Computed values

scalar-relativistic r2SCAN predicts that an isolated pair of neutral Nb and Tc atoms (lowest electronic state found, spin-unrestricted) has a S² expectation value at an internuclear distance of 0.3 Å of 2.01, a S² expectation value at an internuclear distance of 0.35 Å of 0.00, a S² expectation value at an internuclear distance of 0.4 Å of 1.73, a S² expectation value at an internuclear distance of 0.45 Å of 2.00, a S² expectation value at an internuclear distance of 0.5 Å of 2.02 and a S² expectation value at an internuclear distance of 0.6 Å of 2.01.

RPBE//r2SCAN+rVV10 predicts that the reaction O-SiH3* + H2O2 → O-SiH2(OH)* + H2O (oxidant's insertion; following O-H* + SiH3(NiPr2) → O-SiH3* + HNiPr2; the grafted Si is bonded to one O of the surface) on α-cristobalite SiO2(101) surface with a single-silanol density of 4.9 nm⁻² (1.63 nm² simulation cell) (remark: not checked against measurements) has an activation energy referenced to an intermediate of 1.73 eV, a transition-state energy relative to the separated reactants of 0.47 eV and a reverse activation barrier with an intermediate as starting state of 5.28 eV.

r2SCAN-D4//ωB97X-D3(BJ) gives SiH3(NSi2H6) → SiH3 + NSi2H6 (gas phase) (remark: not checked against measurements) a dissociation energy at 0 K of 4.29 eV.

scalar-relativistic LDA predicts that an isolated pair of neutral C and Rb atoms (lowest electronic state found, relative to the separate atoms) (remark: not checked against measurements) has a pair interaction energy at an interatomic distance of 1.5 Å of 3.577 eV, a pair interaction energy at an interatomic distance of 1.6 Å of 1.980 eV, a pair interaction energy at an interatomic distance of 1.8 Å of 0.182 eV, a pair interaction energy at an interatomic distance of 2 Å of -1.320 eV and a pair interaction energy at an interatomic distance of 2.2 Å of -2.210 eV.